Within r2SCAN+rVV10, the etch step (*Si)2(*SiH)Si(CH3) + HCl(g) → (*Si)2SiCl(CH3) + *SiH2 (HCl breaking the Si-Si dimer bond) on Si(100)-2×1 with the dangling bond of every dimer atom saturated by one H (1.18 nm² cell) (remark: this method missed its lab check on barriers) is found to have an activation energy from the adsorbed state of 1.21 eV, an energy of the transition state with respect to the infinitely separated reactants of 1.05 eV, a reverse activation barrier of 1.74 eV and a ΔE‡_overall (maximum of Ej − Ei with state j after state i) of 1.21 eV. The reaction O-H* + TiI4 → O-TiI3* + HI on amorphous SiO2 with 4.1 OH per nm² (1.45 nm² cell) was studied in ωB97M-V//r2SCAN+rVV10 (remark: r2SCAN+rVV10 missed its lab check on barriers; a lower path may exist; one patch of a glass that a learned potential made; the slab has a lower form), where its activation barrier from the adsorbed state equals 0.60 eV and its energy of the transition state with respect to the separated reactants equals -0.30 eV.